Calculated properties

r²SCAN gives Sc2Ti3Ge4 [P21/c] a net magnetic moment of 0.18 μB per atom.

r²SCAN gives Mg4MnAu5 [P4/mmm] a sizes of spin moments (with spin-orbit coupling, Mn) of 4.22 μB.